[r2SCAN with semicore states] amorphous InGaZnO₄ generated with a cooling rate of 3 K/ps, O atom (bonded to 2 In and 2 Ga at 1.99 to 2.24 Å), melt-quench model no. 8, without defects (remark: such values missed their lab check; a learned potential made the glass; the sign means little, as η is near 1): quadrupole coupling C_Q of ¹⁷O = -1.95 MHz